According to PBEsol, polar orthorhombic (space group No. 29) ZrO2 co-substituted with La (6.25% of cation sites) and Ce (3.12% of cation sites) plus compensating O-site vacancies (1.56% of O sites) (stress-free, one quasi-random Zr29La2CeO63 cell, single domain, axis 1 the long one and 3 along the polarization as counted from fluorite) (remark: not checked against measurements) has a piezoelectric coefficient e33 of -1.50 C m⁻², a piezoelectric coefficient e31 of -1.05 C m⁻², a piezoelectric coefficient e32 of -1.59 C m⁻², a piezoelectric coefficient e15 of -0.18 C m⁻² and a piezoelectric coefficient e24 of 0.78 C m⁻². At the HSE06 level, Pca2₁ Hf0.5Zr0.5O2 with Lu on 3.12% and Ta on 3.12% of the cation sites (stress-free, one quasi-random Hf15Zr15LuTaO64 cell, single domain, axis 1 the long one and 3 along the polarization as counted from fluorite) (remark: not checked against measurements) shows a piezoelectric coefficient e33 of -1.36 C m⁻², a piezoelectric coefficient e31 of -2.05 C m⁻², a piezoelectric coefficient e32 of -1.59 C m⁻², a piezoelectric coefficient e15 of -0.33 C m⁻² and a piezoelectric coefficient e24 of 0.59 C m⁻². According to LDA, polar orthorhombic (Pca21) Hf0.5Zr0.5O2 with Ce on 9.38% of the cation sites (stress-free, one quasi-random Zr15Hf14Ce3O64 cell, single domain, axis 1 the long one and 3 along the polarization as counted from fluorite) (remark: not checked against measurements) has a piezoelectric coefficient e33 of -1.71 C m⁻², a piezoelectric coefficient e31 of -1.05 C m⁻², a piezoelectric coefficient e32 of -1.41 C m⁻², a piezoelectric coefficient e15 of -0.09 C m⁻² and a piezoelectric coefficient e24 of 0.76 C m⁻². According to PBEsol, wurtzite Al0.67Sc0.33N doped with 8.33% Ga on the cation sites ((0001) film at 0% biaxial strain, one quasi-random Al28Sc16Ga4N48 cell, single domain) (remark: not checked against measurements) has a piezoelectric coefficient e33 of 2.59 C m⁻², a piezoelectric coefficient e31 of -0.75 C m⁻², a piezoelectric coefficient e15 of -0.26 C m⁻² and an e31,f piezoelectric coefficient of a substrate-clamped film of -2.54 C m⁻². According to HSE06, wurtzite Ga0.75Sc0.25N doped with 12.5% Y on the cation sites (stress-free, one quasi-random Ga30Sc12Y6N48 cell, single domain) (remark: not checked against measurements) has a piezoelectric coefficient e33 of 2.15 C m⁻², a piezoelectric coefficient e31 of -0.60 C m⁻², a piezoelectric coefficient e15 of -0.24 C m⁻² and an e31,f piezoelectric coefficient of a substrate-clamped film of -1.88 C m⁻². According to LDA, wurtzite GaN with titanium substituted on 18.8% of cation sites and a compensating cation-vacancy concentration of 6.25% of cation sites (stress-free, one quasi-random Ga36Ti9N48 cell, single domain) (remark: not checked against measurements) has a piezoelectric coefficient e33 of 1.12 C m⁻², a piezoelectric coefficient e31 of -0.34 C m⁻², a piezoelectric coefficient e15 of -0.19 C m⁻² and an e31,f piezoelectric coefficient of a substrate-clamped film of -0.72 C m⁻². At the r2SCAN+rVV10 level, wurtzite AlN with Mg on 4.17% of the cation sites and Si on 4.17% of the cation sites (stress-free, one quasi-random Al44Mg2Si2N48 cell, single domain) (remark: not checked against measurements) shows a piezoelectric coefficient e33 of 1.50 C m⁻², a piezoelectric coefficient e31 of -0.60 C m⁻², a piezoelectric coefficient e15 of -0.32 C m⁻² and an e31,f piezoelectric coefficient of a substrate-clamped film of -1.02 C m⁻². According to HSE06, the wurtzite polymorph of ZnO (stress-free, single domain) has a piezoelectric coefficient e33 of 1.16 C m⁻², a piezoelectric coefficient e31 of -0.57 C m⁻², a piezoelectric coefficient e15 of -0.44 C m⁻² and an e31,f piezoelectric coefficient of a substrate-clamped film of -1.13 C m⁻². According to r²SCAN, Li-Nb co-doped wurtzite GaN with 16.7% Li and 16.7% Nb on the cation sites (stress-free, one quasi-random Ga32Li8Nb8N48 cell, single domain) (remark: not checked against measurements; the gap is narrow, which makes responses unsure) has a piezoelectric coefficient e33 of 0.89 C m⁻², a piezoelectric coefficient e31 of -0.35 C m⁻², a piezoelectric coefficient e15 of -0.18 C m⁻² and an e31,f piezoelectric coefficient of a substrate-clamped film of -0.72 C m⁻². According to LDA, wurtzite AlN doped with 2.08% B on the cation sites (stress-free, one quasi-random Al47BN48 cell, single domain) (remark: not checked against measurements) has a piezoelectric coefficient e33 of 1.64 C m⁻², a piezoelectric coefficient e31 of -0.66 C m⁻², a piezoelectric coefficient e15 of -0.35 C m⁻² and an e31,f piezoelectric coefficient of a substrate-clamped film of -1.15 C m⁻². According to LDA, wurtzite GaN with zirconium substituted on 6.25% of cation sites and a compensating cation-vacancy concentration of 2.08% of cation sites (stress-free, one quasi-random Ga44Zr3N48 cell, single domain) (remark: not checked against measurements) has a piezoelectric coefficient e33 of 0.97 C m⁻², a piezoelectric coefficient e31 of -0.43 C m⁻², a piezoelectric coefficient e15 of -0.33 C m⁻² and an e31,f piezoelectric coefficient of a substrate-clamped film of -0.71 C m⁻². According to r2SCAN+rVV10, wurtzite Al0.75Sc0.25N doped with 4.17% In on the cation sites (stress-free, one quasi-random Al34Sc12In2N48 cell, single domain) (remark: not checked against measurements) has a piezoelectric coefficient e33 of 2.12 C m⁻², a piezoelectric coefficient e31 of -0.70 C m⁻², a piezoelectric coefficient e15 of -0.29 C m⁻² and an e31,f piezoelectric coefficient of a substrate-clamped film of -1.76 C m⁻². According to r²SCAN, wurtzite Zn0.67Mg0.33O with zirconium substituted on 4.17% of cation sites and a compensating cation-vacancy concentration of 4.17% of cation sites (stress-free, one quasi-random Zn28Mg16Zr2O48 cell, single domain) (remark: not checked against measurements) has a piezoelectric coefficient e33 of 1.59 C m⁻², a piezoelectric coefficient e31 of -0.47 C m⁻², a piezoelectric coefficient e15 of -0.36 C m⁻² and an e31,f piezoelectric coefficient of a substrate-clamped film of -1.64 C m⁻². According to PBEsol, polar orthorhombic (Pca21) HfO2 with Mg on 6.25% of the cation sites and compensating vacancies on 3.12% of the O sites (stress-free, one quasi-random Hf30Mg2O62 cell, single domain, axis 1 the long one and 3 along the polarization as counted from fluorite) (remark: not checked against measurements) has a piezoelectric coefficient e33 of -0.82 C m⁻², a piezoelectric coefficient e31 of -0.87 C m⁻², a piezoelectric coefficient e32 of -1.05 C m⁻², a piezoelectric coefficient e15 of -0.03 C m⁻² and a piezoelectric coefficient e24 of 0.66 C m⁻². At the PBEsol level, wurtzite GaN doped with 41.7% Gd on the cation sites (stress-free, one quasi-random Ga28Gd20N48 cell, single domain) (remark: not checked against measurements) shows a piezoelectric coefficient e33 of 1.68 C m⁻², a piezoelectric coefficient e31 of -0.59 C m⁻², a piezoelectric coefficient e15 of -0.35 C m⁻² and an e31,f piezoelectric coefficient of a substrate-clamped film of -1.58 C m⁻². At the HSE06 level, wurtzite GaN with Mg on 25% of the cation sites and Mo on 8.33% of the cation sites (stress-free, one quasi-random Ga32Mg12Mo4N48 cell, single domain) (remark: not checked against measurements) shows a piezoelectric coefficient e33 of 0.93 C m⁻², a piezoelectric coefficient e31 of -0.30 C m⁻², a piezoelectric coefficient e15 of -0.21 C m⁻² and an e31,f piezoelectric coefficient of a substrate-clamped film of -0.60 C m⁻². At the LDA level, wurtzite GaN doped with 8.33% Lu on the cation sites ((0001) film at -2% biaxial strain, one quasi-random Ga44Lu4N48 cell, single domain) (remark: not checked against measurements) shows a piezoelectric coefficient e33 of 0.68 C m⁻², a piezoelectric coefficient e31 of -0.63 C m⁻², a piezoelectric coefficient e15 of -0.42 C m⁻² and an e31,f piezoelectric coefficient of a substrate-clamped film of -0.84 C m⁻². According to HSE06, polar orthorhombic (Pca21) ZrO2 with Al on 6.25% of the cation sites, Si on 3.12% of the cation sites and compensating vacancies on 1.56% of the O sites (stress-free, one quasi-random Zr29Al2SiO63 cell, single domain, axis 1 the long one and 3 along the polarization as counted from fluorite) (remark: not checked against measurements; the polar phase is strongly distorted) has a piezoelectric coefficient e33 of -1.24 C m⁻², a piezoelectric coefficient e31 of -1.34 C m⁻², a piezoelectric coefficient e32 of -1.47 C m⁻², a piezoelectric coefficient e15 of -0.31 C m⁻² and a piezoelectric coefficient e24 of 0.80 C m⁻². At the r2SCAN+rVV10 level, ZrO2 (polar orthorhombic Pca2₁) doped with Lu on 6.25% of the cation sublattice and charge-balanced by vacancies on 1.56% of O sites ((111) film at 0% biaxial strain, one quasi-random Zr30Lu2O63 cell, single domain, axis 1 the long one and 3 along the polarization as counted from fluorite) (remark: not checked against measurements) shows a piezoelectric coefficient e33 of -1.36 C m⁻², a piezoelectric coefficient e31 of -1.23 C m⁻², a piezoelectric coefficient e32 of -1.70 C m⁻², a piezoelectric coefficient e15 of -0.17 C m⁻² and a piezoelectric coefficient e24 of 0.72 C m⁻². At the r2SCAN+rVV10 level, wurtzite GaN doped with 16.7% Lu on the cation sites (stress-free, one quasi-random Ga40Lu8N48 cell, single domain) (remark: not checked against measurements) shows a piezoelectric coefficient e33 of 1.26 C m⁻², a piezoelectric coefficient e31 of -0.52 C m⁻², a piezoelectric coefficient e15 of -0.30 C m⁻² and an e31,f piezoelectric coefficient of a substrate-clamped film of -1.01 C m⁻². According to r²SCAN, Mg-Si co-doped wurtzite Al0.75Sc0.25N with 8.33% Mg and 8.33% Si on the cation sites (stress-free, one quasi-random Al28Sc12Si4Mg4N48 cell, single domain) (remark: not checked against measurements) has a piezoelectric coefficient e33 of 2.19 C m⁻², a piezoelectric coefficient e31 of -0.68 C m⁻², a piezoelectric coefficient e15 of -0.27 C m⁻² and an e31,f piezoelectric coefficient of a substrate-clamped film of -1.80 C m⁻². According to HSE06, In-Y co-doped wurtzite AlN with 12.5% In and 12.5% Y on the cation sites (stress-free, one quasi-random Al36In6Y6N48 cell, single domain) (remark: not checked against measurements) has a piezoelectric coefficient e33 of 1.70 C m⁻², a piezoelectric coefficient e31 of -0.69 C m⁻², a piezoelectric coefficient e15 of -0.39 C m⁻² and an e31,f piezoelectric coefficient of a substrate-clamped film of -1.37 C m⁻². At the LDA level, polar orthorhombic (Pca21) ZrO2 ((011) film at 0% biaxial strain, single domain, axis 1 the long one and 3 along the polarization as counted from fluorite) (remark: not checked against measurements) shows a piezoelectric coefficient e33 of -1.78 C m⁻², a piezoelectric coefficient e31 of -1.21 C m⁻², a piezoelectric coefficient e32 of -1.72 C m⁻², a piezoelectric coefficient e15 of -0.19 C m⁻² and a piezoelectric coefficient e24 of 0.77 C m⁻². At the r²SCAN level, ZrO2 (polar orthorhombic Pca2₁) doped with Ca on 3.12% of the cation sublattice and charge-balanced by vacancies on 1.56% of O sites ((001) film at -1% biaxial strain, one quasi-random Zr31CaO63 cell, single domain, axis 1 the long one and 3 along the polarization as counted from fluorite) (remark: not checked against measurements) shows a piezoelectric coefficient e33 of -0.96 C m⁻², a piezoelectric coefficient e31 of -1.05 C m⁻², a piezoelectric coefficient e32 of -1.81 C m⁻², a piezoelectric coefficient e15 of -0.14 C m⁻² and a piezoelectric coefficient e24 of 0.75 C m⁻². At the r2SCAN+rVV10 level, polar orthorhombic (Pca21) ZrO2 with Al on 6.25% of the cation sites, Gd on 6.25% of the cation sites and compensating vacancies on 3.12% of the O sites (stress-free, one quasi-random Zr28Al2Gd2O62 cell, single domain, axis 1 the long one and 3 along the polarization as counted from fluorite) (remark: not checked against measurements; a more distorted form of the stress-free polar phase is lower) shows a piezoelectric coefficient e33 of -2.04 C m⁻², a piezoelectric coefficient e31 of -1.66 C m⁻², a piezoelectric coefficient e32 of -1.66 C m⁻², a piezoelectric coefficient e15 of -0.20 C m⁻² and a piezoelectric coefficient e24 of 0.81 C m⁻². According to r²SCAN, wurtzite AlN with B on 16.7% of the cation sites ((0001) film at +2% biaxial strain, one quasi-random Al40B8N48 cell, single domain) (remark: not checked against measurements) has a piezoelectric coefficient e33 of 1.78 C m⁻², a piezoelectric coefficient e31 of -0.26 C m⁻², a piezoelectric coefficient e15 of 0.46 C m⁻² and an e31,f piezoelectric coefficient of a substrate-clamped film of -0.83 C m⁻². At the r2SCAN+rVV10 level, wurtzite AlN doped with 33.3% Gd on the cation sites ((0001) film at +3% biaxial strain, one quasi-random Al32Gd16N48 cell, single domain) (remark: not checked against measurements) shows a piezoelectric coefficient e33 of 2.28 C m⁻², a piezoelectric coefficient e31 of -0.59 C m⁻², a piezoelectric coefficient e15 of -0.25 C m⁻² and an e31,f piezoelectric coefficient of a substrate-clamped film of -1.75 C m⁻². According to r2SCAN+rVV10, polar orthorhombic (Pca21) Hf0.5Zr0.5O2 with La on 12.5% of the cation sites, Ge on 6.25% of the cation sites and compensating vacancies on 3.12% of the O sites (stress-free, one quasi-random Hf13Zr13La4Ge2O62 cell, single domain, axis 1 the long one and 3 along the polarization as counted from fluorite) (remark: not checked against measurements) has a piezoelectric coefficient e33 of -0.49 C m⁻², a piezoelectric coefficient e31 of -0.16 C m⁻², a piezoelectric coefficient e32 of -0.39 C m⁻², a piezoelectric coefficient e15 of 0.35 C m⁻² and a piezoelectric coefficient e24 of 1.10 C m⁻². At the PBEsol level, substoichiometric polar Pca2_1 Hf0.5Zr0.5O2 with uncompensated oxygen vacancies occupying 4.69% of the O sublattice (stress-free, one quasi-random Hf16Zr16O61 cell, single domain, axis 1 the long one and 3 along the polarization as counted from fluorite) (remark: not checked against measurements) shows a piezoelectric coefficient e33 of -1.93 C m⁻², a piezoelectric coefficient e31 of -1.25 C m⁻², a piezoelectric coefficient e32 of -1.47 C m⁻², a piezoelectric coefficient e15 of -0.19 C m⁻² and a piezoelectric coefficient e24 of 0.72 C m⁻². According to r²SCAN, Pca2₁ ZrO2 with In on 12.5% and Ta on 12.5% of the cation sites (stress-free, one quasi-random Zr24In4Ta4O64 cell, single domain, axis 1 the long one and 3 along the polarization as counted from fluorite) (remark: not checked against measurements) has a piezoelectric coefficient e33 of -1.80 C m⁻², a piezoelectric coefficient e31 of -3.01 C m⁻², a piezoelectric coefficient e32 of -2.02 C m⁻², a piezoelectric coefficient e15 of -0.45 C m⁻² and a piezoelectric coefficient e24 of 0.64 C m⁻². At the r²SCAN level, polar orthorhombic (space group No. 29) Hf0.5Zr0.5O2 co-substituted with Y (6.25% of cation sites) and Gd (6.25% of cation sites) plus compensating O-site vacancies (3.12% of O sites) (stress-free, one quasi-random Hf14Zr14Y2Gd2O62 cell, single domain, axis 1 the long one and 3 along the polarization as counted from fluorite) (remark: not checked against measurements) shows a piezoelectric coefficient e33 of -0.65 C m⁻², a piezoelectric coefficient e31 of -0.44 C m⁻², a piezoelectric coefficient e32 of -1.15 C m⁻², a piezoelectric coefficient e15 of 0.11 C m⁻² and a piezoelectric coefficient e24 of 0.69 C m⁻². At the r²SCAN level, polar orthorhombic (Pca21) ZrO2 with La on 6.25% of the cation sites and compensating vacancies on 1.56% of the O sites ((111) film at 0% biaxial strain, one quasi-random Zr30La2O63 cell, single domain, axis 1 the long one and 3 along the polarization as counted from fluorite) (remark: not checked against measurements) shows a piezoelectric coefficient e33 of -1.43 C m⁻², a piezoelectric coefficient e31 of -1.90 C m⁻², a piezoelectric coefficient e32 of -1.88 C m⁻², a piezoelectric coefficient e15 of -0.37 C m⁻² and a piezoelectric coefficient e24 of 0.68 C m⁻².